Task: estimate the GGA-PBE result for Lu2O3 (R-3).
Answer: Voigt–Reuss–Hill shear modulus 70.00 GPa, Hill-averaged Young's modulus 176.1 GPa, c$_{11}$ 266.1 GPa, c$_{12}$ 99.07 GPa, c$_{13}$ 59.83 GPa and c$_{33}$ 164.7 GPa
When Lu2O3 (Mn2O3 type, Ia-3) is measured, the shear modulus is 69.31 GPa (polycrystal, 293 K, 96% dense, resonance). When Lu2O3 (cubic, Ia-3) is measured, the Young's modulus is 180 GPa.

Q: What does PET-MAD-S 1.6 (machine-learned potential) give for HfAuGe (I4/mmm)?
A: The Voigt–Reuss–Hill shear modulus is 45.54 GPa, the Hill-averaged Young's modulus is 123.7 GPa, the c$_{11}$ is 206.2 GPa, the c$_{12}$ is 149.5 GPa, the c$_{13}$ is 95.94 GPa and the c$_{33}$ is 215.7 GPa.

Q: What does PET-OMat-S (machine-learned potential) give for ZrAg$_{5}$ (F$\bar{4}$3m)?
A: The Voigt–Reuss–Hill shear modulus is 39.35 GPa, the Hill-averaged Young's modulus is 103.7 GPa, the c$_{11}$ is 136.1 GPa, the c$_{12}$ is 74.53 GPa, the c$_{44}$ is 46.39 GPa and the Voigt-Reuss-Hill Poisson ratio ν$_{VRH}$ is 0.318.

Task: estimate the GGA-PBEsol result for AlN (Fm$\bar{3}$m).
Answer: Voigt–Reuss–Hill shear modulus 227.2 GPa, Hill-averaged Young's modulus 529.0 GPa, c$_{11}$ 453.2 GPa, c$_{12}$ 167.2 GPa and c$_{44}$ 310.0 GPa
As measured, AlN (P63mc) has a shear modulus of 130 GPa. As measured, AlN (hexagonal, P63mc) has a Young's modulus of 350 GPa (ceramic, approximate).